First-principles data

interstitial hydrogen in amorphous indium zinc oxide (In:Zn = 2:1) (charge -1, as a hydroxyl whose O is bonded to In at 2.14 Å, In at 2.17 Å, with the next O 1.9 Å from H) was studied in r2SCAN (remark: a learned potential made the glass; this method's wavenumbers just missed their lab check), where its harmonic vibrational frequency of the O-H stretch equals 3509 cm^-1, its O–H bond length equals 0.976 Å and its Bader atomic charge of H equals 0.60 e.
interstitial H in amorphous In-Ga-Zn-O with an In:Ga:Zn atomic ratio of 2:1:1 (charge -1, as a hydroxyl whose O is bonded to Zn at 1.99 Å, In at 2.23 Å, In at 2.35 Å, with the next O 2.46 Å from H) was studied in r2SCAN (remark: a learned potential made the glass; this method's wavenumbers just missed their lab check), where its harmonic vibrational frequency of the O-H stretch equals 3678 cm^-1, its O–H bond length equals 0.969 Å and its Bader atomic charge of H equals 0.56 e.
interstitial H in amorphous InGaZnO4 of low density (5.24 g/cm³) (charge -1, as a hydroxyl whose O is bonded to Ga at 1.93 Å, In at 2.09 Å, In at 2.61 Å, with the next O 1.59 Å from H) was studied in r2SCAN (remark: a learned potential made the glass; this method's wavenumbers just missed their lab check), where its harmonic vibrational frequency of the O-H stretch equals 2798 cm^-1, its O–H bond length equals 1.011 Å and its Bader atomic charge of H equals 0.64 e.
interstitial hydrogen in amorphous gallium zinc oxide (Ga:Zn = 1:1) (charge -1, as a hydroxyl whose O is bonded to Zn at 1.92 Å, Zn at 1.96 Å, Zn at 2.38 Å, with the next O 1.74 Å from H) was studied in r2SCAN (remark: a learned potential made the glass; this method's wavenumbers just missed their lab check), where its harmonic vibrational frequency of the O-H stretch equals 3437 cm^-1, its O–H bond length equals 0.977 Å and its Bader atomic charge of H equals 0.61 e.